First-principles data

compound, case, method, theoretical smallest direct gap [eV], experimental value
Si(111) slab, 9.4 Å film with H-terminated surfaces, HSE06@PBE, 2.558, "bulk Si (Fd-3m): smallest direct gap = 3.4 eV (298 K, at Γ)"